We ran r2SCAN+rVV10 on a surface Co atom (bonded to 7 Si, and to N of the adsorbate; 0.6 Å below the adsorbate-free surface's top heavy atom) beside intact adsorbed Co(CO)3(NO) on clean Si-Co-Si trilayer-terminated CoSi2(111) (coverage 0.91 × 10¹⁴ cm⁻²) (remark: at best metastable, as a reacted form is lower) and found that its shortest bond length Co-Si is 2.25 Å, its longest bond length Co-Si is 2.40 Å and its bond length Co-N (to the adsorbate) is 1.88 Å.